{"compound": "MoPd5", "space_group": "P-62m, no. 189", "method": "GGA-PBEsol", "basal-plane ρλ [10⁻¹⁶ Ω m²]": 12.53, "ρ0λ along c [10⁻¹⁶ Ω m²]": 12.85, "Poisson's ratio (Voigt–Reuss–Hill average)": 0.370, "vL (polycrystal) [km s⁻¹]": 5.149, "shear sound speed (polycrystalline) [km s⁻¹]": 2.337, "Debye temperature derived from elastic moduli [K]": 321.5}
{"compound": "Mo3Cu2Al", "space_group": "P4/mmm", "method": "GGA-PBEsol", "basal-plane ρλ [10⁻¹⁶ Ω m²]": 7.670, "ρ0λ along c [10⁻¹⁶ Ω m²]": 31.01, "Poisson's ratio (Voigt–Reuss–Hill average)": 0.374, "vL (polycrystal) [km s⁻¹]": 5.728, "shear sound speed (polycrystalline) [km s⁻¹]": 2.573, "Debye temperature derived from elastic moduli [K]": 359.7}
{"compound": "body-centered cubic Ta", "system": "+2.4% axial strain along [111] at fixed cross-section", "method": "r2SCAN+SOC", "basal-plane ρλ [10⁻¹⁶ Ω m²]": 4.504, "ρ0λ along c [10⁻¹⁶ Ω m²]": 4.437, "elastic strain energy [meV per atom]": 9.376, "uniaxial stress (+ tensile, − compressive) [GPa]": 6.977}
{"compound": "Ti2AlN", "space_group": "R-3m, no. 166", "method": "LDA", "basal-plane ρλ [10⁻¹⁶ Ω m²]": 16.47, "ρ0λ along c [10⁻¹⁶ Ω m²]": 14.44, "energy relative to the P63/mmc phase [meV per atom]": 63.36}
{"compound": "WRuNi2", "space_group": "P4/mmm, no. 123", "method": "r²SCAN", "basal-plane ρλ [10⁻¹⁶ Ω m²]": 10.81, "ρ0λ along c [10⁻¹⁶ Ω m²]": 12.75}
{"compound": "Lu2SbTe", "space_group": "R3m", "system": "on the lattice of Y2SbTe", "method": "r²SCAN", "basal-plane ρλ [10⁻¹⁶ Ω m²]": 18.71, "ρ0λ along c [10⁻¹⁶ Ω m²]": 90.31}
{"compound": "CaPdN", "space_group": "P4/mmm", "method": "GGA-PBEsol", "basal-plane ρλ [10⁻¹⁶ Ω m²]": 66.05, "ρ0λ along c [10⁻¹⁶ Ω m²]": 4.294}
{"compound": "Sc3PdGa2", "space_group": "P4/mmm, no. 123", "method": "GGA-PBEsol", "basal-plane ρλ [10⁻¹⁶ Ω m²]": 18.34, "ρ0λ along c [10⁻¹⁶ Ω m²]": 23.53, "Poisson's ratio (Voigt–Reuss–Hill average)": 0.321, "vL (polycrystal) [km s⁻¹]": 5.032, "shear sound speed (polycrystalline) [km s⁻¹]": 2.586, "Debye temperature derived from elastic moduli [K]": 329.5}
{"compound": "Zr3MoCu2", "space_group": "P4/mmm, no. 123", "method": "GGA-PBEsol", "basal-plane ρλ [10⁻¹⁶ Ω m²]": 10.28, "ρ0λ along c [10⁻¹⁶ Ω m²]": 15.52, "Poisson's ratio (Voigt–Reuss–Hill average)": 0.375, "vL (polycrystal) [km s⁻¹]": 4.816, "shear sound speed (polycrystalline) [km s⁻¹]": 2.155, "Debye temperature derived from elastic moduli [K]": 279.8}
{"compound": "HfTaAu", "space_group": "P4/nmm, no. 129", "method": "GGA-PBEsol", "basal-plane ρλ [10⁻¹⁶ Ω m²]": 8.555, "ρ0λ along c [10⁻¹⁶ Ω m²]": 19.85, "Poisson's ratio (Voigt–Reuss–Hill average)": 0.323, "vL (polycrystal) [km s⁻¹]": 3.963, "shear sound speed (polycrystalline) [km s⁻¹]": 2.025, "Debye temperature derived from elastic moduli [K]": 255.8}
{"compound": "CaMgZn", "space_group": "I4mm, no. 107", "system": "fixed CaMgCu cell", "method": "r²SCAN", "basal-plane ρλ [10⁻¹⁶ Ω m²]": 12.98, "ρ0λ along c [10⁻¹⁶ Ω m²]": 11.46}
{"compound": "CuAgSn", "space_group": "P4/nmm, no. 129", "method": "GGA-PBEsol", "basal-plane ρλ [10⁻¹⁶ Ω m²]": 8.685, "ρ0λ along c [10⁻¹⁶ Ω m²]": 11.47, "Poisson's ratio (Voigt–Reuss–Hill average)": 0.424, "vL (polycrystal) [km s⁻¹]": 3.504, "shear sound speed (polycrystalline) [km s⁻¹]": 1.274, "Debye temperature derived from elastic moduli [K]": 161.2}
{"compound": "TaPt2Ni", "space_group": "I4/mmm", "method": "SOGGA11", "basal-plane ρλ [10⁻¹⁶ Ω m²]": 15.54, "ρ0λ along c [10⁻¹⁶ Ω m²]": 11.15}
{"compound": "TiMoNiAu", "space_group": "P4mm", "method": "r²SCAN", "basal-plane ρλ [10⁻¹⁶ Ω m²]": 7.510, "ρ0λ along c [10⁻¹⁶ Ω m²]": 14.96}
{"compound": "ZrTi2InB", "space_group": "P4/mmm, no. 123", "method": "GGA-PBEsol", "basal-plane ρλ [10⁻¹⁶ Ω m²]": 14.84, "ρ0λ along c [10⁻¹⁶ Ω m²]": 15.35, "Poisson's ratio (Voigt–Reuss–Hill average)": 0.215, "vL (polycrystal) [km s⁻¹]": 6.433, "shear sound speed (polycrystalline) [km s⁻¹]": 3.877, "Debye temperature derived from elastic moduli [K]": 495.6}
{"compound": "Ca2AuZn3", "space_group": "R-3m", "method": "GGA-PBEsol", "basal-plane ρλ [10⁻¹⁶ Ω m²]": 10.23, "ρ0λ along c [10⁻¹⁶ Ω m²]": 11.91, "Poisson's ratio (Voigt–Reuss–Hill average)": 0.292, "vL (polycrystal) [km s⁻¹]": 3.982, "shear sound speed (polycrystalline) [km s⁻¹]": 2.158, "Debye temperature derived from elastic moduli [K]": 267.5}
{"compound": "TaCu3", "space_group": "P4/mmm, no. 123", "method": "GGA-PBEsol", "basal-plane ρλ [10⁻¹⁶ Ω m²]": 6.489, "ρ0λ along c [10⁻¹⁶ Ω m²]": 12.84}
{"compound": "AgSn", "space_group": "I4_1/amd, no. 141", "method": "GGA-PBEsol", "basal-plane ρλ [10⁻¹⁶ Ω m²]": 11.38, "ρ0λ along c [10⁻¹⁶ Ω m²]": 9.100}
{"compound": "Ru3Si", "space_group": "P4/mmm, no. 123", "method": "GGA-PBEsol", "basal-plane ρλ [10⁻¹⁶ Ω m²]": 7.355, "ρ0λ along c [10⁻¹⁶ Ω m²]": 9.957}
{"compound": "V2In", "space_group": "I4/mmm, no. 139", "system": "+3% axial strain along [001] at fixed cross-section", "method": "r²SCAN", "basal-plane ρλ [10⁻¹⁶ Ω m²]": 9.043, "elastic strain energy [meV per atom]": 8.694, "uniaxial stress (+ tensile, − compressive) [GPa]": 5.686}
{"compound": "D022 TaPd3", "space_group": "I4/mmm", "method": "GGA-PBEsol", "basal-plane ρλ [10⁻¹⁶ Ω m²]": 13.99, "ρ0λ along c [10⁻¹⁶ Ω m²]": 16.99}
{"compound": "HfNbIn", "space_group": "I4mm, no. 107", "method": "GGA-PBEsol", "basal-plane ρλ [10⁻¹⁶ Ω m²]": 12.37, "ρ0λ along c [10⁻¹⁶ Ω m²]": 16.53}
{"compound": "MoNb2CN2", "space_group": "I4/mmm, no. 139", "method": "GGA-PBEsol", "basal-plane ρλ [10⁻¹⁶ Ω m²]": 4.939, "ρ0λ along c [10⁻¹⁶ Ω m²]": 7.927, "Poisson's ratio (Voigt–Reuss–Hill average)": 0.292, "vL (polycrystal) [km s⁻¹]": 7.835, "shear sound speed (polycrystalline) [km s⁻¹]": 4.248, "Debye temperature derived from elastic moduli [K]": 645.4}
{"compound": "ordered AuIn0.5Al1.5", "space_group": "P-4m2, no. 115", "method": "GGA-PBEsol", "basal-plane ρλ [10⁻¹⁶ Ω m²]": 10.77, "ρ0λ along c [10⁻¹⁶ Ω m²]": 11.24, "Poisson's ratio (Voigt–Reuss–Hill average)": 0.371, "vL (polycrystal) [km s⁻¹]": 4.132, "shear sound speed (polycrystalline) [km s⁻¹]": 1.872, "Debye temperature derived from elastic moduli [K]": 234.3}